optB86b-vdW on r2SCAN geometries predicts that Y solute in tungsten carbide (P-6m2) (chemical potentials bounded by the elemental phases or spontaneous vacancy formation, competing compounds not considered) (remark: the same calculation in r2SCAN missed its lab check; may not be converged with the cell's size; this route is in doubt) has an equilibrium E_a for W-vacancy-assisted diffusion from the ground-state site, W-rich of 9.44 eV and a C-rich equilibrium activation enthalpy of diffusion via V_W, with its most stable site as the zero of energy of 8.95 eV.